DFT results

## zinc-blende CdTe (F-43m), Bi on Cd's site, with the pure elements as reservoirs
HSE results
remark: not checked against measurements
formation energy for EF in the middle of the band gap: 1.59 eV
energetically most favorable charge state, Fermi level halfway between VBM and CBM: 1 e
defect formation energy of the +1 charge state for EF at the valence band edge: 0.80 eV
defect formation energy of the 0 charge state for EF at the valence band edge: 2.32 eV